Computed values

Within HSE, Ba on In's site in InAlP2 in P-4m2 (with the pure elements as reservoirs) (remark: not checked against measurements) is found to have a defect formation enthalpy with the Fermi energy at midgap of 1.09 eV, a stable charge state q at midgap E_F of -1 e, a formation energy E_f of the defect with charge +1 for a Fermi level at the top of the valence band of 0.99 eV, a formation energy E_f of the defect with charge 0 for a Fermi level at the top of the valence band of 1.57 eV and a formation energy E_f of the defect with charge -1 for a Fermi level at the top of the valence band of 2.22 eV.
Within r2SCAN with HSE06 band edges, Sb-site F in ordered AlSb0.125As0.875 in #216 (an ordered alloy, with the pure elements as reservoirs) (remark: not checked against measurements) is found to have a defect formation enthalpy with the Fermi energy at midgap of -2.22 eV and a stable charge state q at midgap E_F of 0.00 e.
Al-site Fe in ordered In0.25Al0.75As in #215 (an ordered alloy, with the pure elements as reservoirs) was studied in HSE (remark: a hybrid suits this metal reservoir poorly; not checked against measurements), where its defect formation enthalpy with the Fermi energy at midgap equals 1.21 eV, its stable charge state q at midgap E_F equals -1 e, its formation energy E_f of the defect with charge 0 for a Fermi level at the top of the valence band equals 1.62 eV and its formation energy E_f of the defect with charge -1 for a Fermi level at the top of the valence band equals 2.28 eV.
Ge on Te's site in rhombohedral Bi2Te3 in R-3m (on the 6c site with 3 Bi + 2 Te neighbours at a mean 3.36 Å, with the pure elements as reservoirs) was studied in r2SCAN+rVV10 with HSE06 band edges (remark: not checked against measurements), where its defect formation enthalpy with the Fermi energy at midgap equals 1.88 eV and its stable charge state q at midgap E_F equals -2 e.
Within rev-vdW-DF2 with HSE06 band edges, C on Sb's site in BiSbTe3 in P2/m (an ordered alloy, with the pure elements as reservoirs) (remark: an unsure finite-size correction; not checked against measurements) is found to have a defect formation enthalpy with the Fermi energy at midgap of 4.33 eV and a stable charge state q at midgap E_F of 0.00 e.
Within HSE, Li on Ga's site in alpha-Ga2O3 in R-3c (with the pure elements as reservoirs) (remark: not checked against measurements) is found to have a defect formation enthalpy with the Fermi energy at midgap of 2.51 eV, a stable charge state q at midgap E_F of -2 e, a formation energy E_f of the defect with charge +3 for a Fermi level at the top of the valence band of 2.15 eV, a formation energy E_f of the defect with charge 0 for a Fermi level at the top of the valence band of 4.26 eV and a formation energy E_f of the defect with charge -2 for a Fermi level at the top of the valence band of 7.15 eV.
Se-site F in ordered ZnSe0.25S0.75 in #215 (an ordered alloy, with the pure elements as reservoirs) was studied in HSE (remark: not checked against measurements), where its defect formation enthalpy with the Fermi energy at midgap equals -1.21 eV, its stable charge state q at midgap E_F equals 1 e, its formation energy E_f of the defect with charge +1 for a Fermi level at the top of the valence band equals -2.73 eV and its formation energy E_f of the defect with charge -1 for a Fermi level at the top of the valence band equals 2.14 eV.
Within HSE, Co on Sr's site in cubic SrTiO3 in Pm-3m (with the pure elements as reservoirs) (remark: a hybrid suits this metal reservoir poorly; not checked against measurements) is found to have a defect formation enthalpy with the Fermi energy at midgap of 4.75 eV, a stable charge state q at midgap E_F of 0.00 e, a formation energy E_f of the defect with charge +2 for a Fermi level at the top of the valence band of 3.37 eV and a formation energy E_f of the defect with charge 0 for a Fermi level at the top of the valence band of 4.75 eV.